{"compound": "RbGeCl2F", "space_group": "P21/m", "method": "r²SCAN+rVV10", "volumetric mass density [g/cm³]": 2.83, "energy above the convex hull of competing phases [meV atom⁻¹]": 71, "atomisation energy per atom [eV per atom]": 3.57}
{"compound": "LiRh2P2", "space_group": "P-4m2", "method": "r²SCAN", "volumetric mass density [g/cm³]": 5.11, "atomisation energy per atom [eV per atom]": 4.58, "Fermi-level density of states [per eV per atom]": 0.275}